Y6O5F8 (space group C222) was studied in DFT-r2SCAN, where its ΔE(VB1–VB2) equals 0.17 eV.